Computed values

| Crystal | System | Theory | Result |
|---|---|---|---|
| adsorbate-free Rh (111) facet | surface Rh atom (bonded to 9 Rh, and to O of the adsorbate; level with the adsorbate-free surface's top heavy atom; one of 3 alike) beside intact adsorbed OH, 1.01 nm⁻² coverage | PBEsol ΔSCF on r²SCAN+rVV10 geometries | binding energy E_b of the rhodium 3d5/2 level with respect to the Fermi energy after calibration to one experimental line 306.91 eV; binding energy offset of the rhodium 3d5/2 photoemission peak from the substrate's own peak -0.31 eV |
| bare, unpassivated (0001) surface of the α polymorph of Al₂O₃ | surface Al atom (bonded to 3 O, and to O of the adsorbate; 0.2 Å above the adsorbate-free surface's top heavy atom) beside intact adsorbed N2O, 0.73 nm⁻² coverage | r²SCAN on r²SCAN+rVV10 geometries | ground-state q_Bader(Al) 2.47 e; net Bader charge of the core-ionized aluminum atom, core-hole charge included 2.95 e |